Computed values

Formula, Space group, System, Theory, Result
Al₂Cu₄Rh₄Nb₃Ti₃, "Fmm2, #42", -, DFT-PBEsol, density of states within about 0.4 eV of the Fermi level 0.766 states/eV per atom; energy of mixing from Ti3Rh2Cu2Al and Nb3Rh2Cu2Al in the Pmm2 structure -3.094 meV/atom
NiRuScSi₂ (100) surface, "I-4m2, #119", 7.7 Å film, hybrid DFT (HSE06), computed band gap 0.00 eV